Relaxed structures from a DFT study of interstitial H near the interface of Al2SiO5 on GaN(0001)

They can include metastable forms and reference structures, such as a clean host or a free molecule. Learned potentials proposed many of the starting structures, and made any amorphous part.

A periodic cell (Al30Ga75H5N75O76Si15, charge +1), relaxed in r2SCAN:
276
Lattice="11.4785 0 0 -0.4415 11.47 0 0.5053 -0.5656 23.5528" pbc="T T T"
N 3.608 0.926 0.045
N 8.105 5.534 0.045
N 1.03 10.135 0.04
N 0.488 1.662 0.06
N 2.707 3.951 0.094
N 10.315 7.838 0.054
N 9.414 10.87 0.068
N 4.967 6.288 0.385
Ga 8.494 0.728 0.493
Ga 5.414 1.468 0.504
Ga 7.585 3.718 0.549
Ga 4.491 4.417 0.64
Ga 9.907 5.997 0.623
Ga 6.817 6.849 0.618
Ga 3.571 7.611 0.557
Ga 5.907 9.837 0.574
Ga 2.833 10.582 0.626
Ga 2.254 2.181 0.71
Ga 10.708 3.001 0.657
Ga 1.446 5.294 0.657
Ga 0.599 8.339 0.674
Ga 8.967 9.085 0.708
Ga -0.306 11.38 0.722
H 4.954 6.346 1.39
N 8.493 0.686 2.474
N 5.419 1.435 2.486
N 7.614 3.739 2.517
N 5.876 9.871 2.531
N 2.308 2.189 2.629
N 10.709 2.979 2.598
N 4.521 4.487 2.615
N 1.448 5.295 2.599
N 9.843 6.036 2.57
N 6.752 6.808 2.599
N 3.628 7.572 2.577
N 0.578 8.332 2.599
N 8.965 9.096 2.625
N 2.778 10.617 2.573
N -0.325 11.374 2.636
Ga 6.74 0.181 3.179
Ga 3.665 0.926 3.217
Ga 8.928 2.466 3.181
Ga 5.856 3.215 3.189
Ga 2.758 3.989 3.237
Ga 11.16 4.764 3.229
Ga 8.067 5.518 3.203
Ga 10.288 7.815 3.241
Ga 7.183 8.589 3.228
Ga 4.104 9.346 3.208
Ga 9.369 10.894 3.228
Ga 0.542 1.695 3.264
Ga 4.968 6.285 3.298
Ga 1.896 7.064 3.265
Ga 1.021 10.114 3.256
N 6.736 0.176 5.138
N 8.937 2.459 5.135
N 5.85 3.224 5.143
N 3.646 0.929 5.169
N 0.549 1.69 5.204
N 2.751 3.986 5.184
N 11.156 4.757 5.17
N 8.062 5.52 5.156
N 4.962 6.29 5.203
N 1.88 7.061 5.203
N 10.28 7.826 5.184
N 7.173 8.591 5.173
N 4.09 9.352 5.164
N 1.003 10.118 5.197
N 9.379 10.885 5.172
Ga 11.585 -0.094 5.842
Ga 8.497 0.686 5.803
Ga 5.409 1.446 5.795
Ga 2.32 2.201 5.83
Ga 10.699 2.973 5.799
Ga 7.614 3.731 5.784
Ga 4.521 4.491 5.806
Ga 1.44 5.27 5.82
Ga 9.832 6.035 5.793
Ga 6.738 6.802 5.806
Ga 3.647 7.578 5.834
Ga 0.564 8.341 5.846
Ga 8.94 9.098 5.812
Ga 5.847 9.865 5.812
Ga 2.769 10.618 5.84
N 8.504 0.683 7.75
N 5.391 1.454 7.738
N 10.703 2.972 7.746
N 7.61 3.729 7.733
N 4.51 4.505 7.747
N 9.838 6.036 7.732
N 6.716 6.798 7.745
N 11.574 -0.101 7.803
N 2.311 2.198 7.793
N 1.441 5.275 7.761
N 3.649 7.566 7.769
N 0.572 8.356 7.795
N 8.938 9.089 7.762
N 5.835 9.864 7.762
N 2.754 10.611 7.801
Ga 8.06 5.529 8.326
Ga 6.726 0.191 8.364
Ga 3.648 0.919 8.422
Ga 0.528 1.691 8.405
Ga 8.943 2.467 8.384
Ga 5.831 3.24 8.374
Ga 2.755 3.999 8.404
Ga 11.156 4.755 8.37
Ga 4.95 6.28 8.415
Ga 1.891 7.059 8.412
Ga 10.28 7.821 8.383
Ga 7.165 8.581 8.389
Ga 9.355 10.864 8.435
Ga 4.078 9.329 8.452
Ga 0.995 10.134 8.489
N 8.072 5.543 10.25
N 6.715 0.219 10.287
N 8.949 2.484 10.343
N 5.816 3.257 10.316
N 11.165 4.749 10.317
N 1.894 7.056 10.342
N 10.307 7.808 10.319
N 7.149 8.568 10.329
N 3.64 0.914 10.387
N 0.503 1.684 10.367
N 2.738 4 10.367
N 4.937 6.26 10.369
N 4.072 9.301 10.404
N 9.31 10.852 10.407
N 0.98 10.164 10.504
Ga 5.405 1.461 10.946
Ga 2.287 2.2 10.891
Ga 7.597 3.786 10.858
Ga 9.83 6.033 10.864
Ga 6.716 6.774 10.901
Ga 5.847 9.882 10.928
Ga 8.446 0.708 10.973
Ga 10.698 2.998 10.98
Ga 4.501 4.504 11.036
Ga 1.432 5.296 10.96
Ga 0.579 8.319 10.971
Ga 8.917 9.018 11.026
Ga 11.483 -0.073 11.056
Ga 3.64 7.523 11.126
Ga 2.814 10.597 11.124
H 9.062 8.7 12.512
O 5.983 10.338 12.644
O 7.561 3.818 12.705
O 9.779 5.662 12.708
O 6.817 6.394 12.686
O 8.347 1.067 12.843
O 5.451 1.806 12.808
O 2.231 2.07 12.755
O 0.933 8.186 12.796
O 11.071 0.353 12.907
O 11.098 3.145 12.886
O 4.154 4.16 12.891
O 1.166 5.466 12.851
O 3.548 7.092 12.906
O 3.285 10.509 12.899
Al 7.112 2.248 13.411
Al 0.603 1.758 13.506
Al 11.136 4.823 13.477
Al 8.174 5.426 13.5
Al 3.864 2.244 13.593
Al 2.11 6.688 13.779
Al 9.494 0.159 13.902
Si 6.425 10.063 14.132
O 8.111 10.077 14.053
Si 0.524 8.842 14.224
Al 6.34 7.039 14.292
Si 4.246 4.779 14.415
Si 2.844 10.833 14.394
O 10.47 8.922 14.544
O 1.308 10.236 14.452
O 8.12 7.036 14.61
O 3.454 0.934 14.703
O 5.91 8.635 14.66
O 8.687 4.474 14.886
O 5.515 5.614 14.853
Al 8.809 8.629 14.89
O 2.89 5.494 15.045
O 7.132 2.33 15.089
O 4.08 3.267 15.112
O 1.121 7.553 15.116
O 6.456 -0.307 15.21
O 0.749 1.666 15.177
O 11.166 5.222 15.252
O 9.711 0.696 15.499
O 3.514 10.281 15.846
Si 9.734 4.728 16.005
Al 11.537 6.735 16.45
O 8.548 9.157 16.486
Al 0.98 0.756 16.561
Si 6.648 2.406 16.565
Al 5.545 -0.348 16.662
Al 3.537 2.346 16.655
O 5.263 1.512 16.839
O 10.064 3.331 16.814
O 1.719 3.472 16.853
Al 2.711 5 16.872
O 9.686 6.088 16.938
O 0.689 10.514 16.886
Al 9.449 1.353 17.024
O 6.544 3.877 17.164
O 2.614 0.935 17.287
O 1.436 6.145 17.41
Al 2.585 10.609 17.382
O 3.863 6.578 17.474
O 6.741 6.808 17.541
O 11.106 8.094 17.481
O 7.742 1.63 17.573
Al 11.683 3.215 17.634
O 3.907 3.832 17.706
O 11.274 1.374 17.879
Si 8.116 9.692 17.894
O 6.513 10.171 17.865
Si 0.346 9.382 18.015
O 9.359 -0.307 18.241
Al 8.434 6.748 18.166
Si 5.305 6.885 18.222
O 1.992 9.019 18.193
O 4.144 10.781 18.214
Al 2.436 7.291 18.382
Al 5.46 4.005 18.493
O 8.381 8.415 18.888
O 11.322 4.164 19.045
O 4.895 8.194 19.09
Al 5.311 9.896 19.141
O 11.224 10.186 19.247
Al 10.727 0.147 19.267
O 8.796 5.331 19.267
O 5.366 5.598 19.303
Al 7.56 1.879 19.438
O 9.215 2.588 19.418
Si 9.8 4.138 19.617
O 6.15 2.902 19.658
O 2.225 6.921 20.011
O 7.332 0.294 20.174
O 10.69 0.928 20.908
Al 5.622 5.991 21.012
O 5.455 9.984 20.953
O 10.209 3.871 21.246
O 1.766 -0.365 21.303
O 1.432 2.571 21.314
O 2.415 4.703 21.319
O 9.467 7.241 21.284
O 6.391 7.519 21.262
O 8.123 9.82 21.347
O 4.597 2.43 21.447
O 7.719 2.374 21.36
O 0.303 8.632 21.437
O 2.987 9.079 21.35
Al 9.471 2.213 21.53
O 0.434 6.048 21.474
Si 2.435 6.334 21.489
Si 6.849 10.782 21.455
Si 6.164 2.98 21.556
Al 0.525 4.227 21.596
O 4.108 6.687 21.585
Al 8.001 8.106 21.622
Al 4.637 8.479 21.622
O 6.271 4.585 21.654
Al 0.838 0.991 21.755
Al 3.084 3.157 21.799
Si 1.565 9.605 21.817
Si 10.946 7.307 21.856
H 4.065 0.382 22.577
H 8.611 4.997 22.578
H 9.916 10.232 22.601
N 7.213 -0.36 23.234
N 9.491 1.94 23.424
N 6.314 2.679 23.448
N 2.332 6.529 23.379
N 11.725 4.172 23.52
N 7.78 8.034 23.544
N 4.667 8.772 23.516

A periodic cell (Al30Ga75H5N75O76Si15, charge +1), relaxed in r2SCAN:
276
Lattice="11.4785 0 0 -0.4415 11.47 0 0.5053 -0.5656 23.5528" pbc="T T T"
N 3.59 0.91 0.012
N 0.462 1.646 0.042
N 2.633 3.918 0.033
N 7.221 8.578 0.037
N 0.992 10.123 0.042
N 8.075 5.532 0.079
N 10.275 7.836 0.058
N 9.371 10.851 0.075
Ga 8.454 0.696 0.515
Ga 5.391 1.472 0.48
Ga 3.63 7.499 0.537
Ga 7.582 3.723 0.564
Ga 1.388 5.286 0.614
Ga 9.874 5.996 0.604
Ga 6.691 6.793 0.62
Ga 5.842 9.807 0.569
Ga 2.816 10.528 0.598
Ga 2.229 2.155 0.685
Ga 10.698 2.993 0.657
Ga 0.577 8.318 0.654
Ga 8.923 9.059 0.722
Ga -0.342 11.361 0.717
H 4.507 4.643 1.793
N 8.465 0.679 2.488
N 5.392 1.452 2.461
N 7.587 3.734 2.519
N 3.617 7.548 2.532
N 5.84 9.874 2.53
N 2.287 2.187 2.607
N 10.691 2.974 2.596
N 1.419 5.285 2.566
N 9.819 6.031 2.563
N 6.71 6.803 2.579
N 0.561 8.322 2.586
N 8.943 9.091 2.636
N 2.754 10.615 2.553
N -0.351 11.37 2.631
N 4.5 4.511 2.794
Ga 6.71 0.178 3.175
Ga 3.641 0.921 3.203
Ga 8.913 2.458 3.182
Ga 5.865 3.188 3.216
Ga 11.13 4.764 3.224
Ga 8.041 5.525 3.192
Ga 1.879 7.053 3.24
Ga 10.271 7.809 3.236
Ga 7.157 8.592 3.213
Ga 4.072 9.339 3.185
Ga 0.999 10.107 3.242
Ga 9.347 10.887 3.234
Ga 0.52 1.686 3.261
Ga 2.681 3.977 3.251
Ga 4.958 6.357 3.265
N 6.714 0.183 5.132
N 8.921 2.464 5.133
N 8.043 5.526 5.146
N 4.067 9.351 5.145
N 3.628 0.933 5.157
N 0.535 1.692 5.2
N 5.834 3.225 5.152
N 2.729 3.986 5.185
N 11.14 4.76 5.164
N 4.947 6.306 5.188
N 1.867 7.06 5.183
N 10.265 7.828 5.18
N 7.155 8.594 5.161
N 0.985 10.12 5.186
N 9.362 10.89 5.175
Ga 11.569 -0.093 5.843
Ga 8.479 0.689 5.803
Ga 5.388 1.447 5.802
Ga 2.304 2.201 5.837
Ga 10.685 2.977 5.8
Ga 7.602 3.738 5.789
Ga 4.505 4.511 5.798
Ga 1.421 5.277 5.823
Ga 9.815 6.039 5.79
Ga 6.717 6.808 5.802
Ga 3.631 7.579 5.83
Ga 0.552 8.342 5.838
Ga 8.924 9.1 5.808
Ga 5.826 9.866 5.8
Ga 2.751 10.619 5.83
N 8.493 0.691 7.749
N 5.378 1.463 7.74
N 10.694 2.981 7.746
N 7.6 3.739 7.734
N 4.499 4.516 7.74
N 9.829 6.044 7.729
N 6.705 6.804 7.74
N 11.563 -0.093 7.804
N 2.3 2.205 7.795
N 1.431 5.282 7.761
N 3.638 7.572 7.765
N 0.564 8.362 7.788
N 8.928 9.098 7.757
N 5.823 9.873 7.75
N 2.743 10.618 7.792
Ga 8.051 5.54 8.328
Ga 6.715 0.199 8.361
Ga 3.636 0.924 8.426
Ga 0.517 1.699 8.411
Ga 8.934 2.475 8.389
Ga 5.819 3.251 8.375
Ga 2.748 4.009 8.409
Ga 11.147 4.764 8.375
Ga 4.941 6.288 8.418
Ga 1.883 7.066 8.413
Ga 10.271 7.83 8.38
Ga 7.154 8.589 8.382
Ga 4.067 9.337 8.447
Ga 9.345 10.872 8.44
Ga 0.986 10.142 8.489
N 8.071 5.559 10.248
N 6.709 0.233 10.282
N 8.945 2.496 10.346
N 5.811 3.272 10.316
N 11.165 4.763 10.322
N 1.894 7.066 10.342
N 10.303 7.824 10.317
N 7.143 8.579 10.317
N 3.633 0.922 10.389
N 0.498 1.699 10.373
N 2.739 4.013 10.372
N 4.936 6.269 10.372
N 4.068 9.311 10.396
N 9.306 10.866 10.417
N 0.975 10.178 10.505
Ga 5.397 1.473 10.943
Ga 2.284 2.212 10.897
Ga 7.595 3.804 10.858
Ga 9.828 6.05 10.867
Ga 6.715 6.79 10.905
Ga 5.843 9.892 10.918
Ga 8.436 0.72 10.984
Ga 10.694 3.014 10.99
Ga 1.433 5.309 10.972
Ga 0.578 8.331 10.968
Ga 8.907 9.03 11.028
Ga 11.479 -0.056 11.07
Ga 4.5 4.516 11.053
Ga 3.64 7.535 11.129
Ga 2.812 10.602 11.132
H 9.025 8.69 12.512
O 6.03 10.35 12.625
O 7.565 3.851 12.703
O 9.79 5.693 12.712
O 6.84 6.434 12.694
O 5.445 1.828 12.798
O 2.234 2.103 12.758
O 0.959 8.195 12.781
O 11.077 0.39 12.923
O 8.344 1.103 12.852
O 11.102 3.175 12.892
O 4.164 4.181 12.919
O 1.192 5.476 12.869
O 3.574 7.103 12.909
O 3.319 10.477 12.896
Al 7.1 2.281 13.402
Al 0.614 1.794 13.521
Al 11.146 4.853 13.484
Al 8.186 5.449 13.512
Al 3.865 2.263 13.61
Al 2.15 6.69 13.8
Al 9.499 0.216 13.925
Si 6.454 10.099 14.122
O 8.142 10.121 14.058
Si 0.553 8.852 14.207
Al 6.356 7.069 14.302
Si 4.28 4.791 14.448
O 1.328 10.249 14.434
Si 2.872 10.829 14.387
O 10.497 8.906 14.515
O 8.132 7.06 14.636
O 3.459 0.928 14.673
O 5.944 8.674 14.662
O 8.741 4.491 14.884
O 5.563 5.62 14.861
Al 8.836 8.658 14.888
O 7.063 2.439 15.068
O 4.085 3.281 15.142
O 2.951 5.539 15.101
O 1.166 7.578 15.11
O 6.462 -0.254 15.174
O 0.784 1.737 15.195
O 11.198 5.273 15.256
O 9.723 0.798 15.507
O 3.542 10.292 15.848
Si 9.769 4.784 16.013
Al 0.098 6.774 16.441
O 8.645 9.254 16.468
Al 1.021 0.787 16.553
Si 6.626 2.427 16.558
Al 5.593 -0.361 16.658
Al 3.565 2.401 16.724
O 5.255 1.529 16.841
O 10.133 3.393 16.828
O 1.797 3.515 16.928
O 9.7 6.134 16.945
O 0.733 10.546 16.863
Al 9.483 1.497 17.026
Al 2.79 5.058 16.951
O 6.609 3.866 17.247
O 2.642 0.969 17.305
O 1.463 6.177 17.416
Al 2.636 10.642 17.392
O 7.718 1.553 17.474
O 11.154 8.13 17.467
Al 0.269 3.242 17.675
O 3.888 6.598 17.682
O 6.715 6.787 17.702
O 3.989 3.871 17.771
O 6.514 10.131 17.783
O 11.311 1.396 17.87
Si 8.133 9.714 17.874
Si 0.382 9.424 17.996
Al 8.438 6.743 18.215
O 2.023 9.064 18.207
O 4.188 10.816 18.227
O 9.315 -0.269 18.316
Al 2.404 7.329 18.436
Si 5.325 6.899 18.483
Al 5.541 4.052 18.585
O 8.414 8.438 18.855
O 11.344 4.095 19.147
Al 10.74 0.174 19.237
O 9.197 2.525 19.21
O 8.836 5.291 19.233
Al 5.408 10.046 19.215
O 11.253 10.229 19.223
Al 7.593 1.674 19.323
O 4.948 8.285 19.26
O 5.412 5.573 19.52
Si 9.759 4.047 19.58
O 6.205 2.764 19.653
O 7.038 0.098 20.003
O 2.046 6.963 20.04
O 10.692 0.893 20.911
O 5.324 9.998 21.085
O 7.801 2.032 21.239
O 1.411 2.529 21.23
O 10.1 3.752 21.22
O 1.8 -0.387 21.304
O 2.247 4.741 21.273
O 9.364 7.299 21.294
O 6.342 7.506 21.324
O 8.029 9.851 21.34
Si 6.416 3.011 21.384
O 6.876 4.552 21.449
Al 5.71 5.872 21.384
O 0.216 6.02 21.439
O 2.915 8.973 21.386
O 4.685 3.167 21.465
Al 0.409 4.247 21.498
Si 2.423 6.364 21.474
O 4.062 6.631 21.472
Al 4.607 8.403 21.531
O 0.211 8.653 21.454
Si 6.732 10.775 21.478
Al 9.51 2.104 21.618
Al 0.85 0.958 21.738
Al 2.962 3.235 21.715
Al 7.919 8.137 21.682
Si 10.846 7.317 21.848
Si 1.517 9.567 21.82
H 4.017 0.29 22.547
H 8.527 4.981 22.611
H 9.877 10.212 22.608
N 7.174 -0.359 23.25
N 6.381 2.633 23.302
Ga 4.959 3.883 23.423
N 2.31 6.504 23.354
N 9.471 1.91 23.475
N 11.675 4.15 23.473
N 5.47 5.682 23.482
N 4.626 8.703 23.498

A periodic cell (Al30Ga75H5N75O76Si15, net moment 1 μB), relaxed in r2SCAN:
276
Lattice="11.4785 0 0 -0.4415 11.47 0 0.5053 -0.5656 23.5528" pbc="T T T"
N 3.582 0.907 0.025
N 10.276 7.829 0.045
N 7.222 8.582 0.021
N 0.999 10.119 0.018
N 0.457 1.65 0.057
N 2.676 3.958 0.065
N 8.055 5.541 0.077
N 9.378 10.853 0.066
Ga 8.454 0.71 0.5
Ga 5.382 1.478 0.494
Ga 5.83 9.809 0.548
Ga 10.673 2.994 0.642
Ga 7.56 3.719 0.557
Ga 4.486 4.493 0.585
Ga 1.392 5.273 0.625
Ga 9.861 5.986 0.608
Ga 6.679 6.814 0.626
Ga 2.819 10.533 0.59
Ga 2.235 2.178 0.684
Ga 0.574 8.326 0.654
Ga 8.92 9.066 0.714
Ga -0.334 11.362 0.716
H 3.71 7.637 1.819
N 8.477 0.678 2.477
N 5.397 1.436 2.473
N 7.596 3.731 2.517
N 5.844 9.871 2.519
N 2.291 2.189 2.607
N 10.69 2.974 2.584
N 4.509 4.495 2.551
N 1.429 5.295 2.573
N 9.829 6.03 2.561
N 6.719 6.798 2.579
N 0.569 8.322 2.582
N 8.943 9.086 2.628
N 2.765 10.604 2.554
N -0.34 11.363 2.63
N 3.649 7.572 2.828
Ga 6.725 0.183 3.169
Ga 3.643 0.925 3.199
Ga 8.912 2.458 3.179
Ga 5.834 3.212 3.171
Ga 2.749 3.99 3.207
Ga 11.14 4.755 3.222
Ga 8.054 5.513 3.188
Ga 10.269 7.807 3.235
Ga 7.154 8.584 3.216
Ga 1.009 10.107 3.249
Ga 9.353 10.885 3.229
Ga 0.527 1.691 3.252
Ga 5.002 6.23 3.258
Ga 1.834 7.04 3.293
Ga 4.108 9.417 3.279
N 6.727 0.173 5.132
N 8.929 2.456 5.133
N 5.837 3.221 5.128
N 8.056 5.518 5.144
N 3.633 0.925 5.158
N 0.541 1.686 5.196
N 2.747 3.985 5.162
N 11.15 4.752 5.164
N 4.963 6.271 5.187
N 1.867 7.053 5.217
N 10.275 7.821 5.18
N 7.16 8.584 5.166
N 4.082 9.363 5.208
N 0.996 10.112 5.194
N 9.37 10.879 5.173
Ga 11.577 -0.097 5.84
Ga 8.49 0.682 5.8
Ga 5.397 1.444 5.785
Ga 2.313 2.202 5.82
Ga 10.691 2.968 5.796
Ga 7.603 3.729 5.774
Ga 4.514 4.488 5.804
Ga 1.433 5.257 5.822
Ga 9.825 6.029 5.789
Ga 6.728 6.792 5.8
Ga 3.651 7.562 5.826
Ga 8.931 9.091 5.807
Ga 5.85 9.867 5.825
Ga 0.554 8.339 5.854
Ga 2.752 10.625 5.855
N 5.386 1.454 7.734
N 10.701 2.971 7.746
N 7.606 3.728 7.729
N 4.506 4.5 7.749
N 9.838 6.033 7.732
N 6.714 6.792 7.743
N 11.57 -0.103 7.806
N 8.503 0.68 7.751
N 2.308 2.197 7.79
N 1.44 5.267 7.764
N 3.651 7.557 7.766
N 0.572 8.353 7.803
N 8.938 9.086 7.761
N 5.837 9.863 7.771
N 2.749 10.612 7.811
Ga 8.06 5.525 8.324
Ga 6.723 0.194 8.358
Ga 3.646 0.92 8.424
Ga 0.527 1.689 8.405
Ga 8.941 2.467 8.381
Ga 5.829 3.238 8.374
Ga 2.755 3.994 8.41
Ga 11.155 4.751 8.373
Ga 4.951 6.273 8.416
Ga 1.895 7.051 8.409
Ga 10.278 7.817 8.383
Ga 7.166 8.574 8.383
Ga 4.074 9.323 8.445
Ga 9.354 10.86 8.438
Ga 0.992 10.134 8.494
N 6.716 0.221 10.281
N 8.953 2.483 10.344
N 5.822 3.257 10.322
N 11.171 4.748 10.325
N 8.08 5.542 10.251
N 1.906 7.047 10.343
N 10.315 7.806 10.323
N 7.153 8.56 10.32
N 3.645 0.912 10.394
N 0.507 1.685 10.373
N 2.746 3.996 10.378
N 4.945 6.253 10.374
N 4.074 9.293 10.4
N 9.314 10.846 10.424
N 0.985 10.164 10.511
Ga 5.408 1.459 10.947
Ga 2.291 2.196 10.896
Ga 7.604 3.787 10.86
Ga 9.836 6.033 10.868
Ga 6.723 6.771 10.901
Ga 5.851 9.876 10.899
Ga 8.445 0.707 10.968
Ga 10.702 2.998 10.986
Ga 4.507 4.5 11.047
Ga 1.438 5.292 10.968
Ga 0.592 8.315 10.958
Ga 8.916 9.008 11.026
Ga 11.491 -0.072 11.063
Ga 3.651 7.516 11.128
Ga 2.822 10.591 11.126
H 9.011 8.627 12.505
O 6.016 10.329 12.612
O 7.576 3.831 12.711
O 9.793 5.673 12.719
O 6.837 6.404 12.691
O 8.349 1.084 12.839
O 5.457 1.813 12.811
O 2.241 2.084 12.762
O 0.995 8.183 12.773
O 11.092 0.371 12.919
O 11.103 3.156 12.899
O 4.168 4.165 12.921
O 1.189 5.458 12.872
O 3.589 7.077 12.915
O 3.319 10.49 12.899
Al 7.115 2.26 13.409
Al 0.619 1.778 13.521
Al 11.146 4.832 13.491
Al 8.189 5.427 13.514
Al 3.872 2.251 13.603
Al 2.151 6.674 13.785
Al 9.512 0.191 13.886
O 8.15 10.101 14.02
Si 6.463 10.083 14.098
Si 0.57 8.836 14.192
Al 6.353 7.054 14.289
Si 4.28 4.781 14.445
Si 2.877 10.827 14.391
O 10.509 8.887 14.476
O 1.344 10.225 14.453
O 8.131 7.039 14.624
O 3.471 0.926 14.692
O 5.956 8.662 14.654
Al 8.846 8.634 14.833
O 8.733 4.487 14.906
O 5.554 5.618 14.866
O 6.486 -0.261 15.146
O 7.128 2.41 15.081
O 4.103 3.265 15.136
O 2.936 5.505 15.095
O 1.17 7.558 15.095
O 0.793 1.733 15.193
O 11.183 5.258 15.267
O 9.73 0.768 15.466
O 3.563 10.293 15.847
Si 9.757 4.771 16.04
Al 0.089 6.771 16.416
O 8.652 9.216 16.418
Al 5.621 -0.375 16.627
Al 1.075 0.874 16.598
Si 6.692 2.451 16.571
Al 3.676 2.37 16.709
O 5.332 1.521 16.835
O 10.091 3.397 16.895
Al 2.735 5.009 16.927
O 0.759 10.62 16.885
Al 9.498 1.37 17.011
O 1.708 3.52 16.982
O 9.7 6.134 16.963
O 6.599 3.903 17.219
O 2.705 1.002 17.324
O 1.459 6.183 17.387
O 11.175 8.165 17.4
Al 2.664 10.664 17.393
O 7.787 1.62 17.526
O 3.982 3.879 17.719
O 3.906 6.658 17.653
O 6.709 6.817 17.741
O 6.543 10.122 17.727
Al 11.682 3.265 17.757
Si 8.161 9.705 17.817
O 11.3 1.411 17.905
Si 0.394 9.45 17.963
O 9.374 -0.276 18.215
Al 8.436 6.759 18.218
O 2.034 9.084 18.171
O 4.229 10.822 18.205
Al 2.408 7.347 18.364
Si 5.309 6.919 18.501
Al 5.529 4.064 18.575
O 8.449 8.461 18.829
O 11.3 4.113 19.235
Al 5.481 10.114 19.194
O 11.241 10.198 19.213
Al 10.744 0.15 19.254
O 8.802 5.329 19.267
O 4.957 8.32 19.311
Al 7.529 1.728 19.374
O 9.141 2.558 19.461
O 5.349 5.586 19.523
O 6.17 2.794 19.615
Si 9.716 4.104 19.683
O 7.13 0.061 19.928
O 2.081 6.965 19.965
O 10.656 0.897 20.903
O 5.349 10.06 21.048
O 2.306 4.688 21.225
O 1.729 -0.377 21.289
O 7.637 1.94 21.334
O 1.39 2.54 21.292
O 10.066 3.832 21.313
O 9.391 7.27 21.282
O 6.344 7.465 21.295
Al 4.602 8.458 21.318
O 2.917 9.049 21.294
O 8.031 9.827 21.33
O 4.594 2.613 21.402
O 6.721 4.445 21.45
Al 5.69 5.83 21.401
O 0.336 6.037 21.43
Si 2.262 6.312 21.405
O 0.237 8.632 21.43
Al 9.409 2.136 21.542
Si 6.226 2.91 21.514
Al 0.43 4.189 21.518
O 4.001 6.664 21.492
Si 6.768 10.805 21.469
Al 7.924 8.11 21.677
Al 0.804 0.971 21.762
Al 3.025 3.183 21.773
Si 1.52 9.588 21.795
Si 10.872 7.313 21.85
H 4.038 0.338 22.556
H 8.524 4.983 22.61
H 9.886 10.216 22.599
N 7.174 -0.357 23.24
N 2.232 6.493 23.287
N 9.452 1.921 23.427
N 6.3 2.683 23.407
N 4.619 8.733 23.42
N 11.677 4.158 23.477
N 5.482 5.668 23.474
Ga 4.097 6.919 23.465
